First-principles data

According to r2SCAN+rVV10, the reaction MoOCl4 → MoCl4* + O* on Si(100)-(2×1) with one Si–NH2 and one Si–H per dimer and all Si–NH2 sites along the same edge of the row (1.18 nm² cell) (remark: not checked against measurements) has an adsorbed-product state energy with respect to the isolated reactants (with annealing of the surface) of -3.13 eV. At the transition-state theory on r2SCAN+rVV10 level, the reaction [C4H7O]* + HfI4 → I* + [C4H7O]HfI3* at a full inhibitor layer of butanal (bound by butanal → C4H7O* + ½ H2; 3.8 per nm²) on pristine Ru(0001) (1.57 nm² cell, gas at 10 Pa) (remark: not checked against measurements; from a constrained structure, not a true saddle; the top may be a constrained point on the way into the layer; with estimated vibrations) shows an activation energy of the reaction from the adsorbed state, from the local Arrhenius slope at 250 °C of 0.28 eV, a log10 of the prefactor of the reaction from the adsorbed state in s⁻¹ at 250 °C of 12.4, a log10 of the back-reaction rate constant in s⁻¹ at 250 °C of -0.8 and a log10 of the forward turnover frequency in s⁻¹ at 250 °C, neglecting the reverse reaction of 0.8. At the r2SCAN+rVV10 level, the reaction [C4H9S]* + MoF6 → F* + [C4H9S]MoF5* at a full inhibitor layer of butanethiol (bound by BuSH → C4H9S* + ½ H2; 6.1 per nm²) on pristine W(110) (1.48 nm² cell) shows a transition-state Mo–S distance (reacting atoms) of 2.44 Å, a transition-state Mo–F distance (reacting atoms) of 2.49 Å, a transition-state F–W distance (reacting atoms) of 2.15 Å and a transition-state S–W distance (reacting atoms) of 3.06 Å. At the r2SCAN+rVV10 level, the reaction O-H* + RuCpEt(CO)2 → O-Ru(C5H5)(CO)2* + C2H6 (RuCpEt(CO)2 = dicarbonyl(cyclopentadienyl)(ethyl)ruthenium) at a full inhibitor layer of acetic acid (bound by AcOH + OH* → C2H3O2* + H2O; 3.4 per nm²), less one molecule per cell, on a-SiO2 slab with 4.1 surface OH per nm² (1.45 nm² cell) (remark: not checked against measurements; one patch of a glass that a learned potential made; the slab has a lower form) shows an ETS − E(separated reactants) of 0.97 eV, a transition-state energy relative to the adsorbed state of 1.71 eV, a shift of the transition-state energy by the inhibitor, inhibited less uninhibited surface, each at its best site of 0.85 eV, an energy change of reaction from isolated reactants to adsorbed products of -0.69 eV and a ΔEr for non-interacting reactants going to non-interacting products of -0.39 eV. According to transition-state theory on HSE06-D3(BJ)//r2SCAN+rVV10, H2 adsorbed on amorphous Al2O3 with 7.2 OH per nm², carrying the product of O-H* + Ru(acac)2(CO)2 → O-Ru(acac)(CO)2* + Hacac (2.22 nm² cell) (remark: not checked against measurements; one patch of a glass that a learned potential made; the slab has a lower form) has a kB T² d ln k_des/dT for molecular desorption at 250 °C of 0.60 eV, a 150 °C rate constant for desorption as the intact molecule, as log10(k/s⁻¹) of 8.3, a 250 °C rate constant for desorption as the intact molecule, as log10(k/s⁻¹) of 9.7, a 350 °C rate constant for desorption as the intact molecule, as log10(k/s⁻¹) of 10.6 and a 450 °C rate constant for desorption as the intact molecule, as log10(k/s⁻¹) of 11.3. At the r2SCAN+rVV10 level, the reaction Ru(dmbd)(CO)3 → Ru(dmbd)(CO)2* + CO (Ru(dmbd)(CO)3 = tricarbonyl(2,3-dimethylbutadiene)ruthenium) on F/NH-terminated amorphous Si3N4 (4.3 F nm⁻², 4.3 NH nm⁻²) (1.16 nm² cell) (remark: this method missed its lab check on barriers; a higher saddle may lie on the way; an unconfirmed saddle; its edge-sharing tetrahedra may be unusually reactive; one patch of a glass that a learned potential made; the slab has a lower form) shows a transition-state energy relative to the adsorbed state of 1.77 eV and an ETS − E(separated reactants) of 0.97 eV. At the r2SCAN+rVV10 level, the reaction Mo(PhEt)2 → Mo(PhEt)* + PhEt (Mo(PhEt)2 = bis(ethylbenzene)molybdenum) on monoclinic HfO2(-111) chlorinated to 2.3 Cl/nm² at terminal sites and 6.9 Cl/nm² at bridging sites (1.31 nm² cell) (remark: includes the strain of a crowded layer; the saddle may be that of another motion) shows a Mo–Cl separation at the saddle point for the bond that forms of 2.52 Å, a smallest of the 6 scissile molybdenum–carbon bond distances at the transition state of 2.50 Å, a longest molybdenum–carbon distance in the transition state among the 6 such bonds broken in the reaction of 4.01 Å, a minimum possible magnitude of the transition state's imaginary frequency of 30 cm^-1 and a zero-point vibrational energy (ZPVE) correction to the transition-state energy vs separated reactants of 0.04 eV. According to transition-state theory on optB88-vdW//r2SCAN+rVV10, the reaction Hf(NMe2)4 → C8H23HfN4* + H* (by C-H scission; Hf(NMe2)4 = tetrakis(dimethylamido)hafnium) at a full inhibitor layer of bis(dimethylamino)dimethylsilane (bound by SiMe2(NMe2)2 + H* → SiC4H12N* + C2H7N; 1.9 per nm²) on disordered RuO2 layer on Ru(0001), with 3.8 OH per nm² (a model of ruthenium's native oxide) (1.57 nm² cell, gas at 10 Pa) (remark: not checked against measurements; its electronic state is in doubt; one patch of a glass that a learned potential made; with estimated vibrations) has a base-10 logarithm of the unimolecular rate constant from the adsorbed state in s⁻¹ at 250 °C of 3.6. According to rev-vdW-DF2//r2SCAN+rVV10, the reaction MoCl5 → MoCl4* + Cl* at a full inhibitor layer of aniline (bound by aniline → aniline*; 1.3 per nm²) on pristine Ir(111) (1.59 nm² cell) (remark: not checked against measurements) has an ETS − E(separated reactants) of -3.40 eV, a transition-state energy relative to the adsorbed state of 0.32 eV, a shift of the transition-state energy by the inhibitor, inhibited less uninhibited surface, each at its best site of -0.10 eV and an energy change of reaction from isolated reactants to adsorbed products of -4.48 eV. According to rev-vdW-DF2//r2SCAN+rVV10, the reaction ZnEt2 → ZnEt* + Et* (ZnEt2 = diethylzinc) at a full inhibitor layer of aniline (bound by aniline → C6H6N* + ½ H2; 4.5 per nm²), less one molecule per cell, on clean TiN(100) (1.78 nm² cell) (remark: not checked against measurements) has an ETS − E(separated reactants) of -0.03 eV, a shift of the transition-state energy by the inhibitor, inhibited less uninhibited surface, each at its best site of -0.31 eV and an energy change of reaction from isolated reactants to adsorbed products of -0.42 eV. According to r2SCAN+rVV10, the reaction MoO2Cl2 → MoO2Cl* + Cl* at a full inhibitor layer of CF3C2H4SH (bound by CF3C2H4SH → C3H4SF3* + ½ H2; 5.9 per nm²) on pristine Mo(110) (1.54 nm² cell) (remark: not checked against measurements; from a constrained structure, not a true saddle; the inhibitors move aside, over an unknown barrier; the top may be a constrained point on the way into the layer) has an ETS − E(separated reactants) of 2.65 eV. At the optB88-vdW//r2SCAN+rVV10 level, TiBr4 adsorbed on a full inhibitor layer of butanethiol (bound by BuSH → C4H9S* + ½ H2; 6.1 per nm²) on pristine Cu(111) (1.48 nm² cell) (remark: not checked against measurements) shows a molecular adsorption energy (negative if bound) of -0.67 eV. At the r2SCAN+rVV10 level, the reaction Ru(dmbd)(CO)2* + H2 → RuH(dmbd)(CO)2* + H* (with that H on an atom that held the fragment) on amorphous MoO3 with 4.1 OH per nm² (a model of molybdenum's native oxide), carrying the product of Ru(dmbd)(CO)3 → Ru(dmbd)(CO)2* + CO (1.46 nm² cell) (remark: not checked against measurements; from a constrained structure, not a true saddle; its electronic state is in doubt; one patch of a glass that a learned potential made; the adsorbed and transition states count from slightly different forms of the surface; the precursor's own reaction is doubtful; the reference surface relaxed to a lower form) shows a transition-state energy relative to the adsorbed state of 0.69 eV. At the transition-state theory on rev-vdW-DF2//r2SCAN+rVV10 (no better than guessing on published processes) level, the initial uptake of bis(cyclopentadienyl)ruthenium with no inhibitor on native molybdenum oxide, modeled as amorphous MoO3 with 4.1 OH groups per nm², compared with amorphous SiO2 with 4.1 OH groups per nm² (precursor at 10 Pa) (remark: this method missed its lab check on sticking probabilities; first steps on ideal surfaces, not a film's selectivity; one patch of a glass that a learned potential made; the slab has a lower form; this approach missed its lab check on selectivity; uptake on oxidised Mo is rough) shows a log10 of the uptake rate ratio, surface-oxidized Mo versus SiO2, 150 °C of 5.9, a log10 of the uptake rate ratio, surface-oxidized Mo versus SiO2, 250 °C of 3.9 and a log10 of the uptake rate ratio, surface-oxidized Mo versus SiO2, 350 °C of 2.6. According to transition-state theory on ωB97M-V//r2SCAN+rVV10, the reaction Ge-H* + Si2H6 → Ge-SiH3* + SiH4 on 2×1-reconstructed Ge(100) with both atoms of each dimer terminated by one H apiece (1.28 nm² cell, gas at 10 Pa) (remark: r2SCAN+rVV10 missed its lab check on sticking probabilities; other bonds change too; with estimated vibrations) has a base-10 logarithm of the unimolecular rate constant from the adsorbed state in s⁻¹ at 250 °C of -11.0.